Simulation summary

| Crystal | Symmetry | Case | Theory | Work function [eV] | lab value |
|---|---|---|---|---|---|
| orthorhombic Ti2O3 (titanium(III) oxide) | Immm, no. 71 | (011) facet | r2SCAN | 3.40 | Ti2O3 (R-3c): work function 3.9 eV (single crystal, (10-12) face, UHV cleaved) |
| hexagonal vanadium aluminum carbide (V2Al5C5) | P6_3/mmc, no. 194 | (0001) facet | r2SCAN | 3.09 | - |